Formula & Symmetry & Case & Functional & Remark & Result \\
\hline
monoclinic Ag5CuAu & P2/m & - & vdW-DF & doubtful: it includes the strain energy of another functional's geometry & enthalpy of mixing ΔH_mix from the R-3m end members Ag5Cu2 and Ag5Au2 -15.67 meV per atom \\
tetragonal CaPt3P(100) surface & I4mm & slab thickness = 8.0 Å & r2SCAN meta-GGA & - & surface formation energy 1.21 J/m^2 \\